DFT results

BiFe2LaO6 [R3, No. 146] was studied in r²SCAN+U, where its formation energy equals -2.2 eV per atom.
As measured, HgS4SnTl2 (I-42m) has a density of 6.876 g/cm³ (tetragonal, calculated from X-ray cell). Within r2SCAN meta-GGA, HgS4SnTl2 [I-42m, No. 121] is found to have a calculated density of 6.74 g cm⁻³, an energy above the lowest-energy combination of other phases of 16 meV atom⁻¹ and an E_coh per atom of 2.89 eV per atom.
F2KTl [P4/nmm, No. 129] was studied in rev-vdW-DF2, where its formation energy equals -2.3 eV per atom.
Within HSE06 hybrid DFT, Ca2CuO6Te [P-1, No. 2] (temperature: 300) (remark: without scattering by spins) is found to have a highest principal lattice thermal conductivity at 300 K from the Peierls–Boltzmann equation with the HSE06 hybrid functional of 4.28 W/(m·K), an average lattice thermal conductivity without isotope scattering at 300 K from the Boltzmann transport equation using HSE06 of 3.57 W/(m·K), a BTE-calculated a-axis lattice thermal conductivity κL at T = 300 K at the HSE06 level of 3.12 W/(m·K), a HSE06 phonon thermal conductivity in the b direction at 300 K from Boltzmann transport theory of 3.17 W/(m·K) and a lattice thermal conductivity along the c axis at 300 K (BTE, HSE06) of 4.14 W/(m·K).
Within r2SCAN meta-GGA, the (010) surface of TaMo [Imma] is found to have a surface energy γ of 3.0 J/m2.
Within r2SCAN meta-GGA, C3Fe2U2 [C2/m, No. 12] is found to have a calculated density of 11.76 g cm⁻³, an energy above the lowest-energy combination of other phases of 74 meV atom⁻¹, an E_coh per atom of 6.27 eV per atom and a density of states at the Fermi level of 0.24 per eV per atom.
Within r²SCAN+rVV10, TlBi3Te2I6 [C2] is found to have an average sound velocity vm of 1.04 km/s, a fastest elastic wave speed in any crystal direction of 2.19 km/s, a minimum sound velocity over all directions of 0.75 km/s, a polycrystalline acoustic impedance of 10.7 MRayl and a Cahill minimum thermal conductivity κ_min at 300 K of 0.17 W/(m·K).
Within AMSET without the carriers' screening of phonons (r²SCAN's bands fitted to HSE06's, with spin-orbit coupling), Ag2CdSiTe4 [I-42m, No. 121] (temperature: 300, bands: hse06, carriers: holes, doping: 19) is found to have a hole mobility at 300 K (AMSET) of 116 cm² V⁻¹ s⁻¹, a μh (AMSET, 300 K, second-best axis) of 127 cm² V⁻¹ s⁻¹, a Fröhlich scattering fraction for holes in the impurity-free crystal at 300 K of 96 %, a Fröhlich scattering rate for holes in the pristine material at 300 K of 31.9 per ps, an AMSET carrier mobility at a p-type doping level of 10¹⁹ cm⁻³ and T = 300 K of 64 cm² V⁻¹ s⁻¹ and a p-type conductivity at p = 10¹⁹ cm⁻³ and 300 K (AMSET) of 102 S/cm.
Within r2SCAN meta-GGA, PS2Tb3 [Immm, No. 71] is found to have a width of the transparency window above the lowest plasmon of 0.18 eV, a width of the photon-energy interval showing hyperbolic behaviour of 0.00 eV, a chroma √(a*² + b*²) of 55, a color coordinate L* of 54, a CIELAB a* of 51 and a b* component in CIE L*a*b* color space of 20.
La4O24Pb4Ti7 [P3, No. 143] was studied in r²SCANh (remark: without LO-TO splitting), where its highest-frequency Γ mode without LO–TO splitting equals 805 1/cm.
Within r2SCAN meta-GGA, Hf3N6TaTi2 [Cm, No. 8] is found to have a shear modulus of 159 GPa and a Young's modulus E of 399 GPa.
CuNSc2 [I4mm, No. 107] was studied in r2SCAN meta-GGA, where its shear modulus equals 82 GPa and its Young's modulus E equals 205 GPa.